Relaxed structures from a DFT study of Mn on Ga's site next to interstitial F in GaN (P63mc)

They can include metastable forms, forms that only their symmetry keeps from distorting, and reference structures, such as a clean host or a free molecule. Many lattices were held, and may come from another functional. Learned potentials proposed many of the starting structures, and made any amorphous part.

A supercell with the defect (1 F, 77 Ga, 1 Mn and 78 N atoms, charge +1, net moment 2 μB), relaxed in HSE06:
157
Lattice="11.1438 -2.7574 5.1846 -1.592 -8.2721 10.3692 6.3679 -5.5148 -10.3692" pbc="T T T"
F 6.369 -5.432 -9.632
N 8.033 -6.486 -8.363
Ga 6.368 -7.363 -7.767
N 6.369 -7.358 -5.812
N 9.572 -7.359 -5.798
N 12.754 -7.352 -5.821
N 4.783 -4.592 -5.836
Ga 6.366 -9.195 -5.182
Ga 4.773 -6.44 -5.188
Ga 7.964 -6.441 -5.189
Ga 11.151 -6.431 -5.173
N 6.358 -9.199 -3.214
N 9.547 -9.191 -3.226
N 12.721 -9.195 -3.223
N 15.847 -9.243 -3.177
N 4.775 -6.433 -3.233
N 7.957 -6.435 -3.234
N 11.149 -6.431 -3.225
N 3.186 -3.676 -3.234
N 6.365 -3.677 -3.237
Ga 4.776 -10.131 -2.606
Ga 7.962 -10.104 -2.593
Ga 11.133 -10.112 -2.587
Ga 14.285 -10.141 -2.558
Ga 6.365 -7.352 -2.597
Ga 9.551 -7.351 -2.597
Ga 12.732 -7.36 -2.588
Ga 15.887 -7.385 -2.592
Ga 4.775 -4.596 -2.594
Ga 7.956 -4.598 -2.596
N 6.37 -12.773 -0.68
N 4.778 -10.238 -0.589
N 7.97 -10.088 -0.638
N 11.14 -10.11 -0.634
N 14.315 -10.122 -0.608
N 3.201 -7.377 -0.638
N 6.358 -7.372 -0.641
N 12.742 -7.356 -0.639
N 9.553 -7.346 -0.644
N 4.778 -4.599 -0.641
N 7.955 -4.6 -0.641
N 11.144 -4.593 -0.637
N 3.187 -1.833 -0.643
Mn 4.778 -12.002 0.024
Ga 14.325 -11.958 0.011
Ga 7.998 -11.899 0.011
Ga 11.143 -11.945 0.001
Ga 6.389 -9.195 0.015
Ga 9.564 -9.173 0.003
Ga 12.731 -9.192 0.012
Ga 4.779 -6.435 0.002
Ga 7.96 -6.436 -0.004
Ga 11.148 -6.436 -0.009
Ga 14.328 -6.432 -0.001
Ga 3.188 -3.682 0.003
Ga 6.367 -3.678 -0.001
Ga 9.549 -3.68 -0.009
Ga 1.584 -0.969 0.019
N 4.778 -11.817 1.926
N 7.97 -6.423 1.95
N 11.148 -6.447 1.937
N 9.57 -14.708 1.96
N 14.334 -11.961 1.976
N 7.961 -11.944 1.952
N 11.141 -11.946 1.954
N 3.171 -9.163 1.955
N 6.384 -9.162 1.956
N 9.551 -9.191 1.955
N 12.737 -9.197 1.963
N 1.59 -6.427 1.952
N 4.782 -6.433 1.954
N 3.198 -3.69 1.956
N 6.374 -3.675 1.954
N 9.558 -3.666 1.955
Ga 6.401 -12.901 2.592
Ga 9.558 -12.873 2.595
Ga 12.728 -12.863 2.591
Ga 7.963 -10.103 2.602
Ga 11.142 -10.107 2.596
Ga 14.331 -10.112 2.591
Ga 4.777 -10.004 2.603
Ga 9.555 -7.352 2.591
Ga 12.739 -7.357 2.59
Ga 3.179 -7.326 2.594
Ga 6.382 -7.326 2.596
Ga 1.592 -4.589 2.59
Ga 4.786 -4.599 2.595
Ga 7.966 -4.588 2.589
Ga 11.146 -4.615 2.575
Ga 3.228 -1.868 2.624
Ga 6.379 -1.842 2.59
N 14.331 -15.53 4.504
N 6.359 -12.866 4.532
N 9.549 -12.868 4.547
N 12.723 -12.846 4.546
N 1.593 -10.109 4.548
N 4.775 -10.102 4.541
N 7.956 -10.114 4.549
N 11.142 -10.105 4.548
N 9.543 -7.364 4.544
N 12.752 -7.372 4.543
N 3.188 -7.348 4.546
N 6.37 -7.347 4.547
N 11.147 -4.669 4.501
N 1.593 -4.589 4.548
N 4.783 -4.594 4.55
N 7.96 -4.586 4.542
Ga 12.702 -14.657 5.196
Ga 14.309 -11.956 5.199
Ga 4.775 -11.943 5.182
Ga 7.956 -11.95 5.184
Ga 11.128 -11.933 5.189
Ga 3.179 -9.183 5.187
Ga 6.372 -9.184 5.188
Ga 9.548 -9.193 5.187
Ga 12.744 -9.202 5.183
Ga 11.148 -6.47 5.174
Ga 1.597 -6.426 5.172
Ga 4.78 -6.43 5.189
Ga 7.962 -6.433 5.189
Ga 3.19 -3.682 5.193
Ga 6.371 -3.678 5.195
Ga 9.565 -3.725 5.204
N 12.737 -14.7 7.136
N 7.956 -11.954 7.135
N 11.142 -11.948 7.14
N 3.182 -9.191 7.137
N 6.36 -9.197 7.138
N 9.548 -9.194 7.141
N 1.598 -6.426 7.132
N 4.772 -6.435 7.143
N 7.946 -6.448 7.141
N 11.143 -6.439 7.132
Ga -0.001 -7.334 7.706
Ga 9.55 -12.866 7.777
Ga 12.732 -12.859 7.785
Ga 1.593 -10.111 7.773
Ga 4.771 -10.114 7.775
Ga 7.954 -10.115 7.769
Ga 11.144 -10.107 7.77
Ga 3.184 -7.355 7.772
Ga 6.36 -7.362 7.777
Ga 9.548 -7.35 7.77
N 4.769 -10.111 9.729
N 7.953 -10.113 9.725
N 11.149 -10.109 9.726
N 3.17 -7.353 9.731
N 6.361 -7.354 9.735
N 9.549 -7.348 9.727
Ga 9.551 -9.188 10.329
Ga 11.143 -11.946 10.362
Ga 3.183 -9.194 10.377
Ga 6.36 -9.192 10.356
N 11.145 -11.941 12.325
N 6.368 -9.184 12.316
N 9.555 -9.187 12.284
Ga 7.967 -10.091 12.891
